Computed values

Calculations on orthorhombic WP with HSE06 yield a density of states within about 0.2 eV of the Fermi level of 0.273 states/eV per atom.